First-principles data

Crystal & Space group & Theory & Remark & Bulk elastic modulus [GPa] \\
\hline
TaMoGa & I4mm & PET-OMat-S (machine-learned potential) & - & 181 \\
CGe2Sn & #160 & LDA & - & 97 \\
AuLaMn2 & #160 & PBEsol & not the ground state & 25 \\
Bi5Se12Ti2 & #12 & MACE-MPA-0 (machine-learned potential) & - & 45 \\